Computed values

a-InZnO (In:Zn = 1:2), O atom (neighbours Zn at 1.98 Å (which has 4 O), Zn at 1.99 Å (4 O), Zn at 2.02 Å (4 O), In at 2.15 Å (5 O)), quenched, defect-free, sample ID 4, 1 eV broadening applied, energy calibrant: measured ZnO peak by r2SCAN with a full core hole (remark: not checked against measurements; a learned potential made the glass) -> peak photoabsorption cross section in the single-peaked O K-edge spectrum 1.17 Mb
amorphous In-Ga-Zn oxide (In:Ga:Zn = 2:3:1), O atom (neighbours Ga at 1.84 Å (which has 5 O), Zn at 1.97 Å (4 O), In at 2.06 Å (5 O)), defect-free, quenched sample 8, 1 eV broadening, energy scale calibrated to ZnO's measured peak by LAK with a full core hole on r2SCAN geometries (remark: not checked against measurements; a learned potential made the glass) -> O K-edge σ<sub>abs</sub> at peak 1 of 3 1.06 Mb, σ<sub>abs</sub> at O K-edge peak 2 of 3 0.40 Mb, O K-edge XANES intensity at the top of peak 3 of 3 (as a cross section) 0.44 Mb
amorphous In-Ga-Zn-O (In:Ga:Zn = 3:2:1), O atom (neighbours Ga at 1.85 Å (which has 4 O), Zn at 1.92 Å (5 O), In at 2.39 Å (5 O), In at 2.43 Å (6 O)), quenched, defect-free, sample ID 8, 1 eV broadening applied, energy calibrant: measured ZnO peak by r2SCAN with a full core hole (remark: not checked against measurements; a learned potential made the glass) -> O K-edge σ<sub>abs</sub> at peak 1 of 3 0.83 Mb, σ<sub>abs</sub> at O K-edge peak 2 of 3 0.86 Mb, O K-edge XANES intensity at the top of peak 3 of 3 (as a cross section) 0.83 Mb
a-GaZnO (Ga:Zn = 5:1), O atom (neighbours Ga at 1.81 Å (which has 4 O), Ga at 1.93 Å (5 O), Zn at 1.97 Å (4 O); 2.85 Å from the defect) at an O vacancy (charge +2; the missing O was bonded to 2 Ga and 1 Zn; nearest metals Ga at 1.6 Å, Ga at 2.4 Å, Zn at 2.8 Å, Ga at 3.4 Å and Ga at 3.6 Å), broadened by 1 eV, energy scale aligned to the experimental peak of ZnO by LAK with a full core hole on r2SCAN geometries (remark: not checked against measurements; a learned potential made the glass) -> O K-edge σ<sub>abs</sub> at peak 1 of 2 1.41 Mb, σ<sub>abs</sub> at O K-edge peak 2 of 2 0.50 Mb